First-principles data

TiAsO3 (space group P21/c) was studied in r²SCAN+U+rVV10, where its volume equals 13 Å³ per atom.

Ba₂AsO₄F (space group Pnnm, no. 58) was studied in r2SCAN, where its volume equals 17 Å³ per atom.